hybrid DFT (HSE06) gives orthorhombic O4 Si1 Ti1 (space group Pmc21) a calculated VBM–CBM gap of 5.48 eV. vdW-DF-C09 predicts that trigonal Al1 N2 W1 (space group P3m1) (remark: doubtful: it includes the strain energy of another functional's geometry) has a ΔHf of -0.95 eV per atom. DFT-PBEsol gives a nitrogen dopant on an oxygen site (next to 2 Ge and 1 Sn) in orthorhombic Ge1 O4 Sn1 (space group Cmmm) (1 in 16) a total spin magnetic moment of the cell of 1 Bohr magnetons and a maximum atom-resolved spin moment of 0.586 Bohr magnetons. DFT-PBE gives cubic Cd3 Li4 P4 Zn1 (space group P-43m) an electron band mass of 0.09 m0. DFT-PBE gives an iron dopant on a nickel site (next to 4 Pt and 6 Si) in monoclinic Ge3 Ni4 Pt4 Si5 (space group Pm) (1 in 8) a density of states within about 0.4 eV of the Fermi energy of 0.280 states/eV per atom. hybrid DFT (HSE06) predicts that a (100)-oriented tetragonal Al5 As1 P4 surface (space group I-4) (13.2 Å film) has a calculated VBM–CBM gap of 1.04 eV. DFT (r2SCAN) gives the (10-10) surface of LaPtIn (space group P-62m) (19.8 Å film) a surface formation energy of 1.15 J/m^2. DFT-PBEsol gives the (11-20) surface of Ti2CO (space group R-3m) (6.0 Å film) a density of states within about 0.2 eV of the Fermi energy of 0.581 states/eV per atom. DFT-PBEsol predicts that cubic Ag6 I8 Li1 Na1 (space group F-43m) has an electron band mass of 0.21 m0. DFT-PBEsol gives tetragonal Co1 Ru1 Si2 (space group P4/mmm) a density of states within about 0.2 eV of the Fermi energy of 0.441 states/eV per atom and a ⟨vF⟩ of 4.048 10⁵ m/s. r2SCAN+D4 gives monoclinic NaOH (remark: doubtful: it includes the strain energy of another functional's geometry) a ΔHf of -1.48 eV per atom. Experiment gives NaOH (α, Cmcm) a formation enthalpy of -426.6 kJ/mol (298 K). PET-OMat-S (machine-learned potential) predicts that Mg substituting for Au in K3Au3Sb2 (space group R-3m) (1 in 12) has a ΔE_sub of -0.02 eV. DFT (LDA) gives a germanium dopant on an aluminum site in rhombohedral Al1 O3 Sc1 (space group R32) (1 in 8) a total spin magnetic moment of the cell of 0.988 Bohr magnetons and a maximum atom-resolved spin moment of 0.483 Bohr magnetons. rev-vdW-DF2 predicts that Pt2Se3Te (space group P3m1) has an a-axis length of 3.665 Å and a lattice parameter c of 11.37 Å. DFT-PBE gives monoclinic Nb1 O8 Ta1 Ti2 (space group C2/m) (remark: doubtful) a density of states within about 0.4 eV of the Fermi energy of 0.453 states/eV per atom and a degree of spin polarisation around EF of 40.48 %. DFT-PBEsol predicts that Ga substituting for Si in Co3NiSi8 (space group Pm-3m) (1 in 16) has a ΔE_sub of 0.72 eV. DFT-PBEsol gives a (001)-oriented rocksalt EuO surface (9.9 Å film) a work function φ of 2.20 eV. Measurements on EuO (Fm-3m) find a work function of 2 eV. PET-OMat-S+D3(BJ) (machine-learned potential) predicts that monoclinic Hf1 S4 Sn1 (space group P2/m) has a mean atomic volume of 22.2 Å^3/atom. DFT-PBE gives tetragonal In2 N1 P1 (space group P-4m2) an a-axis length of 3.896 Å and a lattice parameter c of 5.491 Å. DFT-PBEsol gives a neutral interstitial carbon atom in tetragonal Al3 In1 (space group I4/mmm) (36-atom cell) a density of states within about 0.4 eV of the Fermi energy of 0.437 states/eV per atom. DFT-PBEsol predicts that the (11-20) surface of Hf5Zr (space group P-6m2) (7.9 Å film) has a work function φ of 3.21 eV. DFT (r2SCAN) gives a chlorine dopant on an oxygen site (6-fold site) in orthorhombic Ba1 O3 Ti1 (space group Cmm2) (under +2.4% of biaxial strain in the (110) plane, 1 in 18) (remark: doubtful: it includes the strain energy of another functional's geometry) a ΔE_sub of 3.11 eV. MS2 gives a (11-20)-oriented CuPt-ordered GaAlAs2 surface (12.1 Å film) an ionization potential (IP) of 5.38 eV. PET-OMAD-S+D3(BJ) (machine-learned potential) predicts that a sheet of MoSeTe (space group P63mc) (4 layers) has a cleaving energy of 1.05 J/m^2.